Crystal	System	Method	Remark	¹⁷O quadrupole coupling constant (C_Q) [MHz]	η (EFG)
low-density amorphous structure of InGaZnO4 at 4.75 grams per cubic centimetre	O atom (bonded to 2 In and 2 Zn; 3.89 Å from the defect) at interstitial H (charge +1; as a hydroxyl; nearest metals Ga at 2.4 Å, In at 2.7 Å, Zn at 2.9 Å, In at 2.9 Å and Zn at 3.2 Å)	DFT-r2SCAN	such values missed their lab check; a learned potential made the glass	2.16	0.53